bixbyite In2O3, Cu replacing In (Cu_{In}), charge +1, spin 3/2, on the In site with 6 O at a mean 2.18 Å, about C1 symmetry, nucleus: In with 5 O at 2.09 to 2.18 Å, 3.49 Å from the atom with the most spin; r2SCAN on HSE06 geometries (remark: the ground state is unsure; the isotropic part lacks core polarization); isotropic hyperfine coupling constant a_iso for ¹¹⁵In: -82.2 MHz; anisotropic ¹¹⁵In hyperfine interaction constant b (A∥ = a + 2b): 0.86 MHz